Calculated properties

Within PBEsol ΔSCF on r²SCAN+rVV10 geometries, an N atom (in C12H31MoN4; bonded to C and Mo; accepting an H bond from O; one of 2 alike) of reacted Mo(NtBu)2(NMe2)2 (turned into C12H31MoN4 (with H from the slab, on O)) on a-SiO$_{2}$ with OH coverage of 4.1 nm⁻² (coverage 0.34 × 10¹⁴ cm⁻²) (remark: not checked against measurements; one small patch, and a learned potential made the glass; the surface is metastable, as it has a lower form; other products may be lower) is found to have a core-level N 1s binding-energy shift (relative to N bonded to C and Mo in gaseous Mo(NtBu)2(NMe2)2) of 0.19 eV.